DFT results

formula	case	theory	remark	electronic energy of the exit-channel complex relative to the separated-reactant asymptote [kJ mol⁻¹]
the aqueous cleavage of the Sn-O bond of Sn(OH)3-OSi(OH)3 (a cluster model of a silicate of Sn) by acid hydrolysis with H3O⁺	3 further explicit waters, etchant at 1 mol/L, hydrolysis	ωB97M-V/SMD//B3LYP-D4	this method missed its lab check; includes the metal's uptake of water; the metal may hold too few waters; forms with a further bridge, which can be much lower, were left out	-107.9
the aqueous cleavage of the Zr-O bond of Zr(OH)3-OZr(OH)3 (a cluster model of ZrO2) by HF	2 further explicit waters, etchant at 1 mol/L, a path on which the metal first binds the new group	ωB97M-V/SMD//B3LYP-D4	this method missed its lab check; includes the metal's uptake of water; the metal may hold too few waters; forms with a further bridge, which can be much lower, were left out	-126.4